DFT results

formula, case, theory, remark, stable charge with the Fermi level at the VBM of β-Ga2O3 [e], equilibrium charge state for EF at EC of β-Ga2O3 [e]
O vacancy near the amorphous Al2O3/β-Ga2O3(-201) interface, site 3.3 Å deep in the β-Ga2O3 layer from interface 1, TASK, one site in one model; shallow levels aren't counted, 2, 0.00